{"formula": "alpha-alumina", "sg": "No. 167", "case": "complex of substitutional silicon on the aluminum site and hydrogen in an interstitial position, q = 0, point group C1", "xc": "HSE06 at r²SCAN's lattice", "remark": "the structure may be metastable in r2SCAN", "bond length r(Si–H) in the defect centre [Å]": 1.389}